Computed values

compound  system  functional  remark  energy to split into supported clusters of 3 and 2 atoms [eV]
Nb_5/β-Mo2N(001) (bare surface)  lowest-energy isomer identified, without surface reaction  RPBE  the same calculation in r2SCAN+rVV10 missed its lab check; rests on an intact structure that is metastable against reacting with the surface  1.87